DFT results

Calculations on Ni2WSe4 in I-42m with r2SCAN+rVV10 yield a root-mean-square displacement of Ni along one axis at 298 K of 0.131 Å, a root-mean-square displacement of W along one axis at 298 K of 0.097 Å and a root-mean-square displacement of Se along one axis at 298 K of 0.124 Å.
With r2SCAN+rVV10, we obtain for Pm-3m TmAu(110) on P3121 GaAsO4(01-12) an interface dipole of -1.23 eV.